Simulation summary

## AgCuBr2Cl2 (space group C2)
rVV10 results
remark: not the ground state
density: 4.430 g/cm³
mean distance to the nearest neighbour: 2.407 Å
lattice constant a: 13.50 Å
lattice constant b: 7.256 Å
lattice constant c: 7.207 Å
β of the conventional cell: 121.3 °

## FeInLa2O6 (space group R-3)
r2SCAN results
remark: not the ground state
density: 6.890 g/cm³
mean distance to the nearest neighbour: 2.100 Å
lattice constant a: 5.759 Å
lattice constant c: 13.71 Å
mean distance from the In site to its 6 nearest neighbours: 2.145 Å

## Sn3AlC3N (space group Pm)
HSE06 results
density: 6.158 g/cm³
mean distance to the nearest neighbour: 2.079 Å
lattice constant a: 5.629 Å
lattice constant b: 3.467 Å
lattice constant c: 5.985 Å
β of the conventional cell: 90.35 °

## AlAg6Cd (space group P-6m2)
r2SCAN results
density: 9.450 g/cm³
mean distance to the nearest neighbour: 2.873 Å
lattice constant a: 5.799 Å
lattice constant c: 4.746 Å
mean distance from the Cd site to its 12 nearest neighbours: 2.906 Å

## V2InLuO8 (space group I-4)
r2SCAN results
density: 6.462 g/cm³
mean distance to the nearest neighbour: 1.816 Å
lattice constant a: 4.935 Å
lattice constant c: 10.97 Å
mean distance from Lu to its 8 nearest neighbours: 2.309 Å
mean distance from In to its 8 nearest neighbours: 2.293 Å

## Zn2Mg2Ba (space group C2/m)
PBEsol results
density: 4.048 g/cm³
mean distance to the nearest neighbour: 2.800 Å
lattice constant a: 11.76 Å
lattice constant b: 4.296 Å
lattice constant c: 5.294 Å
β of the conventional cell: 103.6 °

## Nb5W3 (space group P4/mmm)
r2SCAN results
density: 12.34 g/cm³
mean distance to the nearest neighbour: 2.786 Å
lattice constant a: 3.238 Å
lattice constant c: 13.04 Å
mean distance from the Nb site to its first shell of neighbours: 2.980 Å

## Mo3Si4C7 (space group R3m)
r2SCAN results
density: 5.049 g/cm³
mean distance to the nearest neighbour: 1.926 Å
lattice constant a: 3.106 Å
lattice constant c: 57.18 Å
mean distance from the Mo site to its 4 nearest neighbours: 2.035 Å

## zinc aluminate spinel, uniaxial strain ∥ [110]: -2.25%
HSE06 results
density: 4.666 g/cm³
mean distance to the nearest neighbour: 1.904 Å
shortest distance from Al to its first shell of neighbours: 1.894 Å
longest distance from Al to its first shell of neighbours: 1.923 Å
mean transverse strain: 0.599 %
measured: unstrained ZnAl2O4 (spinel, Fd-3m): density 4.58 g/cm³ (specific gravity)

## ZnCd3STe3 (space group Cm)
r2SCAN results
density: 5.515 g/cm³
mean distance to the nearest neighbour: 2.554 Å
lattice constant a: 8.854 Å
lattice constant b: 8.907 Å
lattice constant c: 7.617 Å
β of the conventional cell: 125.0 °

## boron monoselenide (space group P63mc)
r2SCAN+rVV10 results
density: 5.075 g/cm³
mean distance to the nearest neighbour: 2.064 Å
lattice constant a: 3.719 Å
lattice constant c: 4.905 Å
shortest distance from B to another atom: 2.064 Å

## AuSrBaGe (space group R3m)
r2SCAN results
density: 5.343 g/cm³
mean distance to the nearest neighbour: 2.979 Å
lattice constant a: 4.570 Å
lattice constant c: 25.49 Å
mean distance from the Au site to its 3 nearest neighbours: 2.640 Å

## TaLaCa2O6 (space group C2/m)
HSE06 results
density: 5.765 g/cm³
mean distance to the nearest neighbour: 2.100 Å
lattice constant a: 9.962 Å
lattice constant b: 5.908 Å
lattice constant c: 5.792 Å
β of the conventional cell: 123.1 °

## AgMgAsO4 (space group Cmcm)
HSE06 results
density: 5.284 g/cm³
mean distance to the nearest neighbour: 1.817 Å
lattice constant a: 5.573 Å
lattice constant b: 8.959 Å
lattice constant c: 6.825 Å
mean distance from the Mg site to its 6 nearest neighbours: 2.181 Å

## ordered AlP0.25As0.25Sb0.5 (space group P3m1)
r2SCAN results
density: 3.736 g/cm³
mean distance to the nearest neighbour: 2.504 Å
lattice constant a: 4.142 Å
lattice constant c: 13.68 Å
mean distance from the Al site to its 4 nearest neighbours: 2.549 Å

## ordered Mg0.5Zn0.5Hf0.25Zr1.75 (space group I4mm)
PBEsol results
density: 6.570 g/cm³
mean distance to the nearest neighbour: 2.987 Å
lattice constant a: 4.453 Å
lattice constant c: 25.39 Å
mean distance from Zr to its 12 nearest neighbours: 3.118 Å
mean distance from Hf to its 12 nearest neighbours: 3.033 Å

## V3TaHf2N6 (space group R32)
r2SCAN results
density: 10.81 g/cm³
mean distance to the nearest neighbour: 2.119 Å
lattice constant a: 5.068 Å
lattice constant c: 16.06 Å
mean distance from the V site to its 6 nearest neighbours: 2.099 Å

## SnRuMg2 (space group P63/mmc)
r2SCAN results
density: 5.774 g/cm³
mean distance to the nearest neighbour: 2.720 Å
lattice constant a: 4.544 Å
lattice constant c: 8.631 Å
mean distance from the Sn site to its 3 nearest neighbours: 2.624 Å

## InAu5P (space group P4/mmm)
r2SCAN results
density: 14.53 g/cm³
mean distance to the nearest neighbour: 2.710 Å
lattice constant a: 4.296 Å
lattice constant c: 7.002 Å
mean distance from the Au site to its first shell of neighbours: 2.830 Å

## Sr2Ba4Te3S3 (space group Cm)
HSE06 results
density: 4.599 g/cm³
mean distance to the nearest neighbour: 3.243 Å
lattice constant a: 24.25 Å
lattice constant b: 4.667 Å
lattice constant c: 8.152 Å
β of the conventional cell: 109.6 °

## BiCa2Cl (space group R-3m)
HSE06 results
density: 4.272 g/cm³
mean distance to the nearest neighbour: 3.137 Å
lattice constant a: 4.601 Å
lattice constant c: 20.64 Å
mean distance from the Cl site to its 6 nearest neighbours: 3.225 Å

## cubic CaSiO3 perovskite (space group Pm-3m), +1.5% biaxial strain in the (110) plane
r2SCAN results
density: 4.138 g/cm³
mean distance to the nearest neighbour: 1.940 Å
shortest distance from O to its first shell of neighbours: 1.793 Å
longest distance from O to its first shell of neighbours: 1.812 Å
strain normal to the (110) plane: -0.624 %
measured: unstrained CaSiO3 (perovskite, Pm-3m): density 4.25 g/cm³

## Al4YSr (space group F-43m), +1% (110) biaxial strain
r2SCAN results
density: 3.587 g/cm³
mean distance to the nearest neighbour: 2.997 Å
shortest distance from Al to its first shell of neighbours: 2.815 Å
longest distance from Al to its first shell of neighbours: 2.889 Å
strain normal to the (110) plane: -0.534 %

## Zn3PdNi2Sc6 (space group Cmmm)
PBEsol results
density: 5.620 g/cm³
mean distance to the nearest neighbour: 2.761 Å
lattice constant a: 4.569 Å
lattice constant b: 13.71 Å
lattice constant c: 6.509 Å
mean distance from Pd to its 8 nearest neighbours: 2.781 Å

## AgSrCO3F (space group P-6m2)
r2SCAN results
density: 4.311 g/cm³
mean distance to the nearest neighbour: 1.800 Å
lattice constant a: 5.168 Å
lattice constant c: 4.571 Å
mean distance from the Ag site to its 9 nearest neighbours: 2.888 Å

## MoHf3C4 (space group Cmmm)
r2SCAN results
density: 11.91 g/cm³
mean distance to the nearest neighbour: 2.260 Å
lattice constant a: 6.466 Å
lattice constant b: 9.103 Å
lattice constant c: 3.219 Å
mean distance from the Mo site to its 6 nearest neighbours: 2.244 Å

## Zn3Se2Te (space group C222)
PBEsol results
density: 6.112 g/cm³
mean distance to the nearest neighbour: 2.515 Å
lattice constant a: 4.008 Å
lattice constant b: 7.126 Å
lattice constant c: 9.163 Å
mean distance from the Zn site to its first shell of neighbours: 2.548 Å

## B3AlP2As2 (space group R3m)
r2SCAN results
density: 3.837 g/cm³
mean distance to the nearest neighbour: 2.074 Å
lattice constant a: 3.424 Å
lattice constant c: 34.68 Å
mean distance from the B site to its 4 nearest neighbours: 2.067 Å

## MgSbTe2Br (space group C2/m)
HSE06 results
density: 4.928 g/cm³
mean distance to the nearest neighbour: 2.801 Å
lattice constant a: 14.40 Å
lattice constant b: 4.129 Å
lattice constant c: 10.92 Å
β of the conventional cell: 92.96 °

## Bi3AlIn2 (space group Cm)
PBEsol results
density: 8.775 g/cm³
mean distance to the nearest neighbour: 2.974 Å
lattice constant a: 6.476 Å
lattice constant b: 5.998 Å
lattice constant c: 8.818 Å
β of the conventional cell: 102.5 °

## Y2Ga2AlSb5 (space group R3m)
HSE06 results
density: 4.685 g/cm³
mean distance to the nearest neighbour: 2.735 Å
lattice constant a: 4.471 Å
lattice constant c: 58.54 Å
mean distance from the Sb site to its first shell of neighbours: 2.797 Å

## TaPtGa (space group F-43m), -2% uniaxial strain along [110]
r2SCAN results
density: 13.66 g/cm³
mean distance to the nearest neighbour: 2.592 Å
shortest distance from Pt to its first shell of neighbours: 2.592 Å
longest distance from Pt to its first shell of neighbours: 2.610 Å
mean transverse strain: 0.663 %